DFT results

free-standing HfO2 slab (parent phase: polar orthorhombic Pca21, orientation: (001), cation layers: 6), polar axis c, 1×2 cell, with 2 × (OH⁻ added on the positive face and H⁺ added on the negative face), doped with 1 Y for Hf and 1 interstitial H per 52 Å² cell, dopants in the outermost cation layer at the polarization's positive face by r2SCAN+rVV10 (remark: this method missed its lab check; includes a rearrangement of a face with the dopants in the middle) => segregation energy from the film's middle (negative if favorable) -1.162 eV per Y
a free-standing (111) film of 6 cation layers cut from polar orthorhombic (Pca21) ZrO2, polar axis c, 1×2 cell, with 2 × (OH⁻ added on the positive face and H⁺ added on the negative face), doped with 2 Y for Zr and 1 O vacancy per 92 Å² cell, dopants in the outermost cation layer at the polarization's positive face by r2SCAN on r2SCAN+rVV10 geometries (remark: the same calculation in r2SCAN+rVV10 missed its lab check) => segregation energy from the film's middle (negative if favorable) -1.453 eV per Y